(11-20) Ir surface [R-3m, No. 166], slab thickness = 10.8 Å
functional: SG4
remark: doubtful: it includes the strain energy of another functional's geometry
E_surf: 3.39 J/m²

(110) BaCuAs surface [I4_1md, No. 109], slab thickness = 9.4 Å
functional: rev-vdW-DF2
remark: doubtful: it includes the strain energy of another functional's geometry
E_surf: 0.72 J/m²

(110) LiScPdGe surface [F-43m, No. 216], slab thickness = 8.8 Å
functional: hybrid DFT (HSE06)
remark: doubtful: it includes the strain energy of another functional's geometry
E_surf: 1.14 J/m²

(100) Na2TlPO4 surface [I-42m, No. 121], slab thickness = 8.4 Å
functional: PBEsol+D3(BJ)
remark: doubtful: it includes the strain energy of another functional's geometry
E_surf: 0.88 J/m²

(10-10) YRh2Sn surface [P6_3/mmc, No. 194], slab thickness = 7.7 Å
functional: r2SCAN+D3(BJ)
E_surf: 2.02 J/m²

Cs2AsF5 [I4mm], (100) surface, 13.2 Å film
functional: SevenNet-0+D3(BJ) (machine-learned potential)
E_surf: 0.27 J/m²

(110) Sc4PdAg3 surface [P4/mmm, No. 123], slab thickness = 4.7 Å
functional: DFT (r2SCAN)
E_surf: 1.22 J/m²

(100) Co8Pt3 surface [C2/m, No. 12], slab thickness = 11.7 Å
functional: DFT-PBEsol
E_surf: 2.87 J/m²

(11-20) Zr4RuAlC2 surface [P-6m2, No. 187], slab thickness = 8.1 Å
functional: MS1
remark: doubtful: it includes the strain energy of another functional's geometry
E_surf: 1.94 J/m²

(010) TlFeBr3 surface [Pnma, No. 62], slab thickness = 3.8 Å
functional: HISS
remark: doubtful: it includes the strain energy of another functional's geometry
E_surf: 0.07 J/m²

CaMg2Y3 [P4/mmm], (110) surface, 10.6 Å film
functional: r2SCAN+SOC
remark: doubtful: it includes the strain energy of another functional's geometry
E_surf: 0.90 J/m²

Au5Ag4Ge [P4/mmm], (101) surface, 5.7 Å film
functional: MS-B86bl
remark: doubtful: it includes the strain energy of another functional's geometry
E_surf: 0.73 J/m²

(110) Sr3PbTe4 surface [P4/mmm, No. 123], slab thickness = 9.8 Å
functional: DFT (LDA)
remark: doubtful: it includes the strain energy of another functional's geometry
E_surf: 0.42 J/m²

(001) ScCu2Si surface [Cmcm, No. 63], slab thickness = 9.5 Å
functional: DFT-PBEsol
E_surf: 1.94 J/m²

Ca2SnS4 [Pbam], (100) surface, 10.6 Å film
functional: DFT (r2SCAN)
E_surf: 0.91 J/m²

(100) KAgF5 surface [C2/m, No. 12], slab thickness = 8.5 Å
functional: DFT-PBEsol
E_surf: 0.09 J/m²

(100) Ca2Au2Al surface [C2/c, No. 15], slab thickness = 14.8 Å
functional: PET-OMat-S (machine-learned potential)
E_surf: 0.59 J/m²

La3NiSn [P63/mmc], (10-10) surface, 6.4 Å film
functional: hybrid DFT (HSE06)
remark: doubtful: it includes the strain energy of another functional's geometry
E_surf: 0.62 J/m²

(100) U2Co2Sn surface [P4/mbm, No. 127], slab thickness = 7.2 Å
functional: optPBE-vdW
E_surf: 1.69 J/m²

(010) In2AlP3 surface [Cmc2_1, No. 36], slab thickness = 10.5 Å
functional: vdW-DF3-opt1
remark: doubtful: it includes the strain energy of another functional's geometry
E_surf: 0.71 J/m²

SnO2 [Pnma], (001) surface, 5.6 Å film
functional: DFT (r2SCAN)
E_surf: 0.92 J/m²

(100) BaIrNiSi2 surface [I-4m2, No. 119], slab thickness = 6.0 Å
functional: MACE-MPA-0 (machine-learned potential)
E_surf: 1.03 J/m²

(100) orthorhombic perovskite YInO3 surface, slab thickness = 8.7 Å
functional: vdW-DF-cx
remark: doubtful: it includes the strain energy of another functional's geometry
E_surf: 1.49 J/m²

(001) theta-CuGa2 surface [P4/mmm, No. 123], slab thickness = 5.8 Å
functional: hybrid DFT (HSE06)
remark: doubtful: it includes the strain energy of another functional's geometry
E_surf: 0.97 J/m²